Calculations on AuAsTe (space group C2/m) with r2SCAN yield a lattice parameter a of 11.81 Å, a unit-cell parameter b of 3.858 Å, a unit cell dimension c of 6.962 Å, a crystal density of 8.623 g/cc, an avg. NN distance rNN of 2.555 Å and a β (conventional cell) of 104.1 degrees. Calculations on orthorhombic Ba₄Ag₃Cu (space group Pmm2) with r2SCAN yield a lattice parameter a of 4.689 Å, a unit-cell parameter b of 4.828 Å and a unit cell dimension c of 12.55 Å. Calculations on Ti substituting for Mn in MnCu2In (space group Fm-3m) (1 in 8) with r2SCAN yield a lattice parameter a of 6.182 Å, a mean distance between the dopant and its 8 nearest neighbours of 2.685 Å and a relative change in volume per atom of 0.691 %. Calculations on a Cu atom occupying a Ni lattice site in cubic Rb₂CaNiF₆ (space group Fm-3m) (1 in 4) with r2SCAN yield a lattice parameter a of 8.497 Å, a mean distance between the dopant and its 6 nearest neighbours of 2.026 Å and a relative change in volume per atom of 0.184 %.